DFT (PBEsol) gives the (010) surface of WAs2 (space group Cmc21) (17.6 Å film) a DOS within ~0.2 eV of E_F of 0.385 states/eV per atom.
DFT (r2SCAN) predicts that neutral antisite germanium on the silicon sublattice (Ge_Si) (site 3 of 3) in ordered Sn0.0625Ge0.75Si0.1875 (space group Pm, monoclinic) (32-atom cell) has a calculated largest energy gap near the Fermi level of 0.247 eV and a calculated E_gap (HOMO-LUMO) of 0.247 eV.